Calculated properties

[DFT (LDA)] Pt2Si in P-62m, hexagonal, (10-10) surface, 5.6 Å film (remark: doubtful: it includes the strain energy of another functional's geometry): surface energy = 2.18 J/m^2
[DFT-PBE] tetragonal WSi2, (001) surface, 3.9 Å film: work function φ = 4.51 eV; vs observed: WSi2 (I4/mmm): work function = 4.62 eV
[DFT-PBE] Ir2ZnSi2 in P-3m1, trigonal, (0001) surface, 16.5 Å film: surface energy = 1.32 J/m^2
[DFT-PBE] FeTaN2 in P-6m2, (11-20) surface, 7.4 Å film: mean nearest-neighbour distance = 2.037 Å, distance between the top and bottom atomic planes of the slab = 5.837 Å, shortest interatomic contact = 1.914 Å
[DFT-PBE] FeSi-type RuSi in P2_13, cubic, (001) surface, 4.7 Å film (remark: doubtful: it includes the strain energy of another functional's geometry): surface energy = 2.12 J/m^2
[PBEsol+D3] Cd2ZnS2Se in I-4m2, tetragonal, (100) surface, 4.1 Å film (remark: doubtful: it includes the strain energy of another functional's geometry): surface energy = 0.57 J/m^2
[DFT (LDA)] Si2N2O in Cmc21, (010) surface, 8.3 Å film (remark: doubtful: it includes the strain energy of another functional's geometry): surface energy = 2.32 J/m^2
[DFT (LDA)] Nb3WS3Se4Te in Cm, monoclinic: electronic DOS in a window of about ±0.4 eV centered on the Fermi energy = 0.609 states/eV per atom, energy relative to the composition-weighted average of W4S3Se4Te and Nb4S3Se4Te in their Cm forms = 0.872 meV per atom
[DFT (LDA)] Ru2B3 in P6_3/mmc, hexagonal, neutral antisite Ru on the B sublattice (6-fold site), 40-atom cell: electronic DOS in a window of about ±0.4 eV centered on the Fermi energy = 0.365 states/eV per atom
[RPBE] Au, (001) slab, about 10 Å thick, with Fe for the outermost Au: net spin moment = 1.25 μB per atom
[DFT-PBE] GaBP2 in P-4m2, tetragonal, (100) surface, 12.3 Å film: work function φ = 4.78 eV
[DFT-PBE] VNiSi in F-43m, Nb substituting for V, 1 in 8: net μ_spin per cell = 7.278 Bohr magnetons, maximum local spin moment = 1.134 Bohr magnetons